AuInI4 in P-3m1
functional: LDA
ΔHf: -0.5 eV per atom

ordered Ge0.5Si2.5N4 in #6, (100) in-plane biaxial strain of -2.25%
functional: GLLB-SC
calculated energy band gap: 6.9 eV

CoMnTl2I6 in #164
functional: PBE
volume: 37 Å^3/atom

ordered Hf0.5Zr0.5Se2 in #12, +1.5% biaxial strain parallel to (100), zero out-of-plane strain
functional: PBE+D3(BJ)
lowest optical phonon frequency at Γ (imaginary shown as negative): 56.14 cm-1